Simulation summary

When monoclinic SnMg<sub>2</sub>SiN<sub>4</sub> (space group No. 7) is calculated with DFT-LDA, the CBM effective mass is 0.28 m_0.